{"formula": "Cu2ZnSnSe2S2", "sg": "C2", "case": "1 + 1 superlattice", "xc": "GGA-PBEsol", "mean distance from S to its 4 nearest neighbours [Å]": 2.336, "mean distance from Se to its 4 nearest neighbours [Å]": 2.454}